Calculated properties

With r²SCAN, we obtain for the v(O)–Al(Si) center in zircon-type hafnium silicate (charge 0, Cs symmetry, atom: the defect's Al, with 3 O as neighbours) a single-atom (Einstein) wavenumber (stiffest axis, with all other atoms held) of 637 cm-1, a single-atom (Einstein) wavenumber (middle axis, with all other atoms held) of 508 cm-1 and a single-atom (Einstein) wavenumber (softest axis, with all other atoms held) of 343 cm-1.